Calculated properties

fluorinated monoclinic HfO2(-111), with 18.3 F per nm², then modified (O replaced by 2 F: 2.3 per nm²), recoil ejection of HfF4 from the surface, whole HfF4 group kicked away from the surface along its normal, ligands shared with neighbours included, 3 Hf-F and 2 F-Hf surface bonds, Hf 1.52 Å below the topmost atom, 1.31 nm² slab cell at 0 K, single trajectory, 10.42 eV recoil | r2SCAN molecular dynamics (remark: may be off, as the trajectory didn't conserve energy well) | local moment μ(HfF4) (within atomic spheres, t = 286.74 fs): 0.00 μB | local moment μ(HfF4) (within atomic spheres, t = 398.74 fs): 0.00 μB | local moment μ(HfF4) (within atomic spheres, t = 436.27 fs): 0.00 μB